{"compound": "an O vacancy with 2 N in place of 2 O beside it near the interface of amorphous HfO2 on amorphous In2O3", "system": "0.0 Å into the amorphous HfO2 from interface 1", "method": "DFT-HSE06", "remark": "one site in one model; a lower structure may be missing; includes a wider rearrangement of the stack; an unsure charge correction; not checked against measurements", "defect passivation energy versus isolated N2 and O2 molecules, negative if exothermic, EF at mid-gap of amorphous In2O3 [eV]": 5.72}
{"compound": "V_O with 2 N substituting for 2 adjacent O, near the amorphous Al2O3/amorphous InGaZnO4 interface", "system": "0.7 Å into the a-InGaZnO4 from interface 2", "method": "DFT-HSE06", "remark": "one site in one model; a lower structure may be missing; includes a wider rearrangement of the stack; an unsure charge correction; not checked against measurements", "defect passivation energy versus isolated N2 and O2 molecules, negative if exothermic, EF at mid-gap of amorphous InGaZnO4 [eV]": 5.60}